r2SCAN predicts that tetragonal CsCu$_{4}$Se$_{3}$ in P4/mmm has a resistivity × MFP, worst axis of 131 ×10⁻¹⁶ Ω m².
r2SCAN predicts that hexagonal InN$_{2}$Ti$_{3}$ in P6$_{3}$/mmc has an intraband plasma frequency of 2.82 eV, a root mean square (RMS) electron velocity on the Fermi surface of 2.64 ×10⁵ m/s, a ρ$_{0}$ × λ of 17.3 ×10⁻¹⁶ Ω m², an ω$_{p}$,min of 2.61 eV, a maximum plasma energy ħω_p of 2.91 eV and an electrical resistivity times electron mean free path (ρ·λ) for transport along the best axis of 15.7 ×10⁻¹⁶ Ω m².